{"compound": "Cl⁻ formation from gaseous GeCl₃(O₂CH) by electron-induced ion-pair dissociation, leaving GeCl₂(O₂CH)⁺", "method": "ωB97M-V//ωB97X-D3(BJ)", "remark": "not checked against measurements", "Eth (thermochemical, 0 K) [eV]": 7.77}
{"compound": "methylated amorphous SiO₂ with 2.8 Si-CH₃/nm² and 1.4 OH/nm² (model of SiOCH)", "system": "bis(ethylcyclopentadienyl)ruthenium adsorbed on a full inhibitor layer of butyl(dimethylamino)dimethylsilane (bound by SiMe2(nBu)(NMe2) + H* → SiC6H15* + C2H7N; 0.7 per nm²), 1.45 nm² cell", "method": "transition-state theory on ωB97M-V//r2SCAN+rVV10", "remark": "not checked against measurements; one patch of a glass that a learned potential made; the slab may have a lower form; with estimated vibrations", "Arrhenius Ea for molecular desorption at 250 °C [eV]": 0.68, "log10(k_des/s⁻¹) for molecular desorption at 150 °C": 10.1, "log10(k_des/s⁻¹) for molecular desorption at 250 °C": 11.7, "log10(k_des/s⁻¹) for molecular desorption at 350 °C": 12.7}
{"compound": "O-covered TiN(111) (1 ML O in the sites the next N layer would occupy), 1/3 of the O carrying H", "system": "reaction O-H* + Ru(EtCp)2 → O-Ru(EtCp)* + EtCpH (Ru(EtCp)2 = bis(ethylcyclopentadienyl)ruthenium), 0.93 nm² cell", "method": "RPBE//r2SCAN+rVV10", "remark": "not checked against measurements", "energy of the adsorbed products relative to the separated reactants [eV]": 2.53, "reaction energy between isolated reactants and isolated products [eV]": 1.60, "desorption energy of the gaseous by-product [eV]": -0.93}
{"compound": "(100)-oriented Si₀.₅Ge₀.₅ (2×1 reconstruction, starting termination of one H per dimer atom, subsequent HF uptake of 3.3 nm⁻²)", "system": "recoil ejection of SiF3 from the surface, kick along the outward normal to the group SiF3 as a whole, which has 1 Si-Ge bond to the surface and whose Si lies 1.40 Å below the highest atom, 1.22 nm² cell at 0 K, one trajectory after a recoil of 4.517 eV", "method": "r2SCAN molecular dynamics", "outward normal displacement Δz of SiF₃ at 16.3 fs [angstrom]": 0.51, "outward normal displacement Δz of SiF₃ at 34.3 fs [angstrom]": 1.02, "outward normal displacement Δz of SiF₃ at 55.3 fs [angstrom]": 1.52, "outward normal displacement Δz of SiF₃ at 80.8 fs [angstrom]": 2.01, "outward normal displacement Δz of SiF₃ at 115.3 fs [angstrom]": 2.51, "outward normal displacement Δz of SiF₃ at 164.8 fs [angstrom]": 3.01}
{"compound": "C_Si in δ-Ni₂Si(100) (Ni termination, depth 3.1 Å)", "system": "axes b < a < c", "method": "rev-vdW-DF2", "perpendicular height of carbon measured from the outermost atoms of the clean surface [angstrom]": -3.13, "Δr(C) relative to the lattice site [angstrom]": 0.22, "shortest C–Ni distance [angstrom]": 1.94, "net charge on carbon (Bader partitioning) [e]": -0.71, "maximum atomic displacement d_max in the host [angstrom]": 0.49}
{"compound": "Cu_Rh at the Σ3 (111)[11̄0] STGB in CsCl-type RhAl", "system": "one solute atom per 0.61 nm²", "method": "GGA-PBEsol", "remark": "not checked against measurements; the fracture surfaces are metastable", "Rice-Wang strengthening energy per solute atom (positive = strengthening, negative = embrittling), solute in its most stable site on either fracture surface [eV]": -1.16}
{"compound": "Al_Zr + V_O complex at the (100)-plane 180° domain wall in Pca2₁ orthorhombic ZrO₂", "system": "with the tetragonal pattern reversed and the polar layers in register, charge +1, defect at (0, 0, 0) and (0.25, -0.25, 0.25) of the non-polar parent's cell, 3-fold O site, one defect per 51 Å² of wall", "method": "PBEsol on r2SCAN+rVV10 geometries", "remark": "not checked against measurements; the defect changes its form as the wall passes; uncorrected for its images' field, which can attract the wall", "defect energy offset between the two domains, magnitude [eV]": 0.009}
{"compound": "substrate-free HfO₂ film with a thickness of 6 cation layers, cut parallel to the (100) plane of the polar Pca21 crystal", "system": "polar axis c, with 1 × (O replaced by NH) on each face per 25 Å² cell", "method": "r2SCAN+rVV10", "remark": "not checked against measurements", "mean cation–anion bond length in cation layer 1 (numbered from the surface, average of the two faces) [angstrom]": 2.063, "mean cation–anion bond length in cation layer 2 (numbered from the surface, average of the two faces) [angstrom]": 2.112, "mean cation–anion bond length in cation layer 3 (numbered from the surface, average of the two faces) [angstrom]": 2.122}
{"compound": "Ru(0001)-p(2×2)-O (θ = 1/4, hcp sites)", "system": "Ru atom (in O2Ru; bonded to 2 O, and to 2 Ru of the surface) of reacted RuO4 (split into O2Ru (on Ru) and 2 × O (on Ru)), coverage 0.99 per nm²", "method": "PBEsol ΔSCF on r2SCAN+rVV10 geometries", "remark": "its lab check passed, but had no case like this; other products may be lower; less sure for a transition metal in a compound", "Ru 3d5/2 core-level binding energy relative to EF (calibrated against one experimental peak) [eV]": 280.99, "ruthenium 3d5/2 core-electron binding energy shift (ΔCEBE) from the same level in the substrate [eV]": 0.99}
{"compound": "B at an interstitial site in the Σ9(114)[11̄0] symmetric tilt grain boundary of bcc Mo", "system": "one B atom per 0.21 nm² of boundary, pulled along its normal at 0 K with the lateral lattice held, 36-site bicrystal 4.5 Å across at its narrowest with boundaries 14 Å apart, strain counted from the clean bicrystal's length", "method": "r²SCAN", "distance between the Mo-Mo neighbours that the load stretches most (at 0% strain) [Å]": 3.16, "max. cavity radius r_max (to nearest nucleus, ε = 0%) [angstrom]": 1.9}
{"compound": "gas-phase ion-pair process e⁻ + ZrCl(NH₂)₃ → ZrCl(NH₂)₂⁺ + NH₂⁻ + e⁻", "method": "r2SCAN-D4//ωB97X-D3(BJ)", "remark": "not checked against measurements", "Eth (thermochemical, 0 K) [eV]": 9.94}
{"compound": "IrF₆ + N₂H₄ → Ir(NH₂NH)F₅ + HF (gas-phase protonolysis)", "method": "r2SCAN-D4//ωB97X-D3(BJ)", "remark": "the same calculation in ωB97M-V missed its lab check on transition metals' reaction enthalpies; spin-contaminated; strong spin-orbit coupling is left out", "enthalpy of reaction at 298 K [kJ/mol]": -186.8}